Calculated properties

Within r2SCAN+SOC, tetragonal ScPt2Ag (space group I4/mmm) (lattice fixed to that of ScPt2Zn) is found to have a near-Fermi-level density of states (DOS, window half-width ≈ 0.2 eV) of 0.277 states/eV per atom and an avg. Fermi velocity v_F of 6.548 10⁵ m/s.

orthorhombic CuZnSb (space group Cmcm) was studied in optPBE-vdW (remark: doubtful), where its near-Fermi-level density of states (DOS, window half-width ≈ 0.2 eV) equals 0.311 states/eV per atom.

trigonal CsRbWF6 (space group P3m1) was studied in OFR2, where its near-Fermi-level density of states (DOS, window half-width ≈ 0.2 eV) equals 1.739 states/eV per atom.

Within HSE06, tetragonal Hf2Ga (space group I4/mcm) is found to have a near-Fermi-level density of states (DOS, window half-width ≈ 0.2 eV) of 0.735 states/eV per atom.